P-3m1 SiTe2(01-11) on Pm-3m Sr3SnO(110) by r2SCAN+rVV10 -> W_sep 1.13 J m⁻², minimum interfacial distance 2.97 Å, ΔΦ (film relative to the substrate) 2.94 eV
Ag₃AsSe₃(112̄0)/CuInSe₂(101) junction by r2SCAN+rVV10 -> W_sep 0.701 J m⁻², minimum interfacial distance 2.62 Å, interface dipole (ID) -0.0995 eV
Cs₂PaF₇(201̄)/RbAlF₄(111) junction, fit 2 by r2SCAN+rVV10 -> W_sep 0.746 J m⁻², minimum interfacial distance 1.83 Å, interface dipole (ID) -0.819 eV
HfSiO₄(100)/InP(110) junction by r2SCAN+rVV10 -> W_sep 0.944 J m⁻², minimum interfacial distance 2.24 Å, interface dipole (ID) 0.265 eV
cubic GaN(110)/RuSi(110) heterojunction by r2SCAN+rVV10 with HSE06 band edges -> barrier height for holes going from the film to the substrate -2.47 eV, barrier height for electrons going from the substrate to the film -0.165 eV
fcc Co(111)/TiC(100) junction, fit 2 by r2SCAN+rVV10 -> W_sep 3.42 J m⁻², minimum interfacial distance 2.10 Å, ΔΦ (film relative to the substrate) 0.619 eV
CaWO₄(001)/BaMg₂P₂(0001) junction by r2SCAN+rVV10 -> W_sep 0.997 J m⁻², minimum interfacial distance 1.97 Å, interface dipole (ID) 0.193 eV
LaN(100)/AlP(110) heterojunction by r2SCAN+rVV10 with HSE06 band edges -> barrier height for holes going from the film to the substrate -0.459 eV, barrier height for electrons going from the substrate to the film -2.08 eV
Cu(001)/rutile-type TiO₂(100) interface by r2SCAN+rVV10 (remark: this method failed a lab check: a work of adhesion's change between two substrates) -> W_sep 0.920 J m⁻², Wad (capped at 2γ_metal) 0.918 J m⁻², wetting angle θ 123 degrees
FePt(101)/KPrTe₂(0001) junction by r2SCAN+rVV10 -> minimum interfacial distance 3.28 Å, interface dipole (ID) 2.39 eV
β-Ga₂O₃/β-AlₓIn₁₋ₓGaO₃ (x = 0.75) heterojunction, pseudomorphic on β-AlGaO₃(010) by a dielectric-dependent hybrid with spin–orbit coupling (remark: this method failed a lab check: barrier for holes) -> barrier height for holes going from the first layer to the second layer -0.0838 eV
cubic ZrO₂(111)/KTbS₂(0001) junction by r2SCAN+rVV10 -> W_sep 0.217 J m⁻², minimum interfacial distance 2.84 Å, interface dipole (ID) 1.24 eV
SnSe₂/GaSe van der Waals heterostructure by r2SCAN+rVV10 with HSE06 band edges -> barrier height for electrons going from the bottom layer to the top layer -1.67 eV
Pnnm FeAs2(001) on R-3 CaSnF6(01-12) by r2SCAN+rVV10 with HSE06 band edges -> barrier height for holes going from the film to the substrate 6.23 eV, barrier height for electrons going from the substrate to the film -0.421 eV
film of HfIr on a-SiO₂ by DFT (r2SCAN) (remark: a learned potential made the glass) -> metal gate effective work function 4.01 eV, work function Φ of the detached electrode 3.62 eV, work per unit area to separate the interface without relaxation 2.08 J m⁻²
BaO(100)/ZnTe(100) heterojunction by r2SCAN+rVV10 with HSE06 band edges -> barrier height for holes going from the film to the substrate -1.56 eV, barrier height for electrons going from the substrate to the film -0.370 eV
PtS₂/WTeSe van der Waals heterostructure by r2SCAN+rVV10 with HSE06 band edges -> barrier height for electrons going from the bottom layer to the top layer -0.336 eV
Nb₂AlC(0001)/AlInP₂(112) [zincblende (110)] junction by r2SCAN+rVV10 -> minimum interfacial distance 2.47 Å, interface dipole (ID) 0.561 eV
Au(111)/baddeleyite-type HfO₂(1̄11) interface by r2SCAN+rVV10 -> separation between the metal and substrate slabs 2.09 Å
Tl on InGaAs2(001) by DFT (r2SCAN) -> areal energy density of the interface 0.711 J m⁻²
P6/mmm Li3N(10-10) on F-43m GaAs(110) by r2SCAN+rVV10 with HSE06 band edges -> barrier height for holes going from the film to the substrate -0.161 eV, barrier height for electrons going from the substrate to the film 0.540 eV
Immm Rb2PtS2(001) on P42/mnm SnO2(100) by r2SCAN+rVV10 -> W_sep 0.716 J m⁻², minimum interfacial distance 2.74 Å, interface dipole (ID) -4.12 eV
NiAl(110) on ZrO2(001) (baddeleyite structure) by r2SCAN+rVV10 with HSE06 band edges -> n-type Schottky barrier 1.13 eV
Pnma Cr3C2(001) on Fm-3m Ag(110) by r2SCAN+rVV10 -> W_sep 2.64 J m⁻², minimum interfacial distance 2.43 Å, ΔΦ (film relative to the substrate) 0.527 eV
YAg(111)/Ni(111) junction by r2SCAN+rVV10 -> W_sep 3.15 J m⁻², minimum interfacial distance 2.57 Å, ΔΦ (film relative to the substrate) -1.38 eV
SnO₂(100)/CaZn₂P₂(101̄1) heterojunction by r2SCAN+rVV10 with HSE06 band edges -> barrier height for holes going from the film to the substrate -3.47 eV, barrier height for electrons going from the substrate to the film -2.12 eV
Sb₂S₃(100)/AlP(110) junction by r2SCAN+rVV10 -> W_sep 0.464 J m⁻², minimum interfacial distance 2.38 Å, interface dipole (ID) -0.724 eV
c-BN(110)/Ge(111) junction, fit 2 by r2SCAN+rVV10 -> W_sep 1.00 J m⁻², minimum interfacial distance 2.18 Å, interface dipole (ID) 0.136 eV
tetragonal Mg₄Te₃Se [#115] by r2SCAN+rVV10 -> incompressibility 41 GPa
Cu₃TaS₄(110)/rhombohedral BaTiO₃(112̄0) heterojunction by r2SCAN+rVV10 with HSE06 band edges -> barrier height for holes going from the film to the substrate 2.40 eV, barrier height for electrons going from the substrate to the film 1.58 eV
WSeS on MoSe2 by r2SCAN+rVV10 with HSE06 band edges (remark: this method failed a lab check: barrier for holes) -> barrier height for holes going from the bottom layer to the top layer 0.264 eV
ZnₓCd₁₋ₓSe (x = 0.4375)/Hg₀.₁₈₇₅Cd₀.₆₈₇₅Mg₀.₁₂₅S₀.₈₇₅Se₀.₁₂₅ heterojunction, pseudomorphic on Zn₀.₅Cd₀.₅Se(001) by HSE06 with spin–orbit coupling -> barrier height for electrons going from the first layer to the second layer -0.269 eV, barrier height for holes going from the first layer to the second layer 0.412 eV, calculated energy gap of the first layer 1.68 eV, calculated energy gap of the second layer 1.83 eV